DFT results

Compound; Symmetry; Case; Method; Remark; Result
rearranged SeO2Br⁺ → SeO2⁺ + Br (gas phase); -; -; ωB97M-V//ωB97X-D3(BJ); not checked against measurements; ΔE_diss(0 K) 2.72 eV
free-standing (110) slab of tetragonal (P42/nmc) ZrO2 with 5 cation layers; -; indexed with a = 3.6 Å, b = 3.6 Å, c = 5.2 Å, no adsorbates, symmetry imposed; one-shot HSE06 on r2SCAN+rVV10 orbitals and geometries; not checked against measurements; total energy of the corresponding bulk phase relative to the bulk m-phase (P21/c) 96.6 meV per cation
non-crystalline SiCN hydrogenated to 39 at.% H (cell formula Si36N22C28H54); -; reaction Si-CH3 + H2O → Si-OH + CH4 of one molecule with one Si-CH3 bond, at the bond with the most stable TS found; PBE0-D3(BJ) on r2SCAN+rVV10 geometries; "barely checked against measurements; the glass is a bond-switching model; probably about 0.2 eV too low, to judge by coupled cluster on molecules"; activation energy relative to the molecule's lowest-energy state next to the bond 2.00 eV
zinc-blende AlAs; F-43m; substitutional ruthenium impurity at the aluminum site; r2SCAN with HSE06 band edges; such peaks were too low in GaN; emission peak energy for radiative electron capture in charge state +1 0.84 eV
gas-phase dissociative electron attachment e⁻ + GaCl(NMe3) → Ga(NMe3) + Cl⁻; -; -; ωB97M-V//ωB97X-D3(BJ); not checked against measurements; 0 K thermochemical threshold energy 1.29 eV
amorphous Al2O3 with 7.2×10¹⁴ OH/cm²; -; "reaction [C5HF6O2]* + MoO2Cl2 → Cl* + [C5HF6O2]MoO2Cl at a full inhibitor layer of hexafluoroacetylacetone (enol) (bound by Hhfac + OH* → C5HO2F6* + H2O; 2.7 per nm²), less one molecule per cell,, surface cell area 1.11 nm², p = 10 Pa"; transition-state theory on HSE06-D3(BJ)//r2SCAN+rVV10; "not checked against measurements; from a constrained structure, not a true saddle; one patch of a glass that a learned potential made; the constraint may raise the top; the products lie above the transition state; the slab has a lower form; with estimated vibrations"; "log10 of net reaction events per site per second at 250 °C, disregarding competing reactions -9.9; log10 of net reaction events per site per second at 400 °C, disregarding competing reactions -8.3; log10 of net reaction events per site per second at 550 °C, disregarding competing reactions -7.2"
amorphous In-Ga-Zn-O (In:Ga:Zn = 10:1:1); -; In atom (bonded to 6 O at 2.10 to 2.26 Å) (the higher in coupling of 2 such), pristine structure from quench run 1; HSE06 on r2SCAN geometries; "such values missed their lab check, which had only other elements; a learned potential made the glass"; C_Q(¹¹⁵In) 205 MHz
(111)-oriented silicon in which every top surface atom carries one H atom; -; etch step (*Si)GeH2(OH) → *SiH + GeH(OH)(g) (GeH(OH) leaving), supercell cross-section 1.15 nm²; HSE06-D3(BJ)//r2SCAN+rVV10; its k-points omit Γ, so the gap may be too wide; "calculated energy gap E_g of the thin slab with its surface states prior to the reaction 1.85 eV; highest occupied level of the slab relative to the vacuum level before reaction -5.58 eV; lowest unoccupied level of the slab relative to the vacuum level before reaction -3.73 eV; calculated thin-slab energy gap at the reaction saddle point, taking surface states into account 1.82 eV; calculated E_LUMO − E_HOMO of the reacted thin slab (surface states counted, any gas product removed) 1.85 eV; E_HOMO − E_vac of the slab (after the step, any gaseous product desorbed) -5.27 eV"